{"formula": "Al4Sb3As", "sg": "P-43m", "case": "substitutional Au impurity at the Al site (AuAl), atomically ordered alloy", "xc": "r2SCAN+rVV10", "remark": "this charge state isn't settled", "Bader charge of the Au atom in charge state 0 [e]": -0.43}
{"formula": "Ge4Se3S", "sg": "P-1", "case": "substitutional Au impurity at the Ge site (AuGe), ordered alloy, 2i site coordinated by 1 S and 2 Se, mean distance 2.53 Å", "xc": "r2SCAN+rVV10", "Bader charge of the Au atom in charge state 0 [e]": 0.10, "Bader charge of the Au atom in charge state -1 [e]": 0.02, "Bader charge of the Au atom in charge state -3 [e]": -0.31}